First-principles data

At the r²SCAN+rVV10 level, Y7FeI12 [R-3] shows a volume magnetization μ0M of 0.016 T. At the r2SCAN level, YZrZn4 [Pmmm] shows an Y 4d orbital occupancy per atom of 2.7, a band center ε_4d − EF of occupied Y states of -1.95 eV, a Zr 4d orbital occupancy per atom of 3.6, a band center ε_4d − EF of occupied Zr states of -1.54 eV, a Zn 3d orbital occupancy per atom of 9.9 and a band center ε_3d − EF of occupied Zn states of -7.19 eV. At the r2SCAN level, Ca3Au2Pb3 [P-62m] shows an average volume of calcium atoms by Bader partitioning of 14.2 Å³, an average volume of gold atoms by Bader partitioning of 31.5 Å³ and an average volume of lead atoms by Bader partitioning of 35.6 Å³. According to r²SCAN+U, FeGaRuO6 [P-31c] has a shear modulus of 90.0 GPa, an elastic modulus of 234 GPa, a Poisson's coefficient ν of 0.30, a density of 5.82 g/cc, an inverse volume compressibility of 188 GPa and an elastic anisotropy (universal index) of 0.12.